Simulation summary

1. Al3Sb2As (P3m1): WC effective mass of electrons 0.09 m_0
2. HfSnO4 (Pmmm), using the HfTiO4 cell parameters: PBEsol effective mass of electrons 0.36 m_0
3. CdSnO2 (P4/nmm), at 1.5 GPa: optB88-vdW effective mass of electrons 0.61 m_0
4. MgCdZn4S6 (R3m), (11-20) biaxial strain, ε = -1%: LDA effective mass of electrons 0.18 m_0
5. K2BaGeO4 (I-4): WC effective mass of electrons 0.44 m_0
6. ordered Ge0.5Si2.5N4 (Pm), [010] axis strained uniaxially by +3%: GFN1-xTB (tight binding) effective mass of electrons 0.85 m_0
7. MoSeTe (P-6m2): LDA (VWN) (remark: doubtful) effective mass of electrons 0.46 m_0
8. SnSiO4 (Pmma), at 4.5 GPa: PBE effective mass of electrons 0.53 m_0
9. CdMnCl4, nanosheet, +2% in-plane uniaxial strain perpendicular to the shortest lattice vector: r²SCAN effective mass of electrons 0.79 m_0
10. cubic LaAlO3 (Pm-3m): r²SCAN effective mass of electrons 0.56 m_0
11. ScInGaBN4 (P2/m): PBE effective mass of electrons 0.34 m_0
12. HfSi5N8 (I-4): PBE effective mass of electrons 0.45 m_0
13. ordered Sn0.25Si0.75C (Pmm2): PBE+D3(BJ) effective mass of electrons 0.29 m_0
14. ScIn3O6 (R3), +0.8% biaxial strain in the (0001) plane: LAK effective mass of electrons 0.29 m_0
15. otavite (CdCO3) (R-3c), +1.5% biaxial strain in the (10-10) plane, other dimensions held: PBEsol effective mass of electrons 0.57 m_0
16. ScInO3 (R32), (0001) biaxial strain, ε = -1%: PBE effective mass of electrons 0.35 m_0
17. alpha-quartz SiO2 (P3221), at 16 GPa: GLLB-SC effective mass of electrons 0.49 m_0 [measured: SiO2 (amorphous): electron mass = 0.5 m_e (film, tunnelling effective mass, thermally grown thin oxide, Fowler-Nordheim tunnelling)]
18. In2GaSe3, sheet: PBEsol effective mass of electrons 0.17 m_0
19. YGa5N6 (P-3m1): r²SCAN effective mass of electrons 0.28 m_0
20. InS, nanosheet, in-plane ε_xx = ε_yy = -0.5%: PW91 effective mass of electrons 0.42 m_0
21. MgInAlO4 (R3m), at 1.5 GPa: PBEsol effective mass of electrons 0.30 m_0
22. ordered MoS1.5Se0.5 (P3m1), (0001) biaxial strain, ε = -1.5%: LDA effective mass of electrons 0.50 m_0
23. InB7N8 (Cmm2), at 2 GPa: LDA effective mass of electrons 0.80 m_0
24. ordered Sn0.75Si0.25O2 (Cmmm): PBE effective mass of electrons 0.21 m_0
25. InGaO3 (R3c), (11-20) biaxial strain, ε = -3%: PBE effective mass of electrons 0.18 m_0
26. Ag3AsS3 (R3c), (0001) biaxial strain, ε = -1.2%: PBE (remark: doubtful) effective mass of electrons 0.48 m_0
27. Pb3SnTi2O9 (Cmmm): PBEsol+U effective mass of electrons 0.34 m_0
28. Sn2HfSiO8 (P2): r²SCAN+rVV10 effective mass of electrons 0.34 m_0
29. Ge2Bi2Te5 (R3m), (0001) biaxial strain, ε = +0.75%: rev-vdW-DF2 (remark: doubtful: the gap is so narrow that the bands may be inverted) effective mass of electrons 0.19 m_0
30. KScHf2O6 (Amm2): RPBE (remark: doubtful) effective mass of electrons 2.30 m_0
31. KNa2PS4 (I-42m): PBE effective mass of electrons 0.77 m_0
32. CaPbZr2O6 (Amm2), at 8 GPa: PBEsol (remark: doubtful) effective mass of electrons 0.85 m_0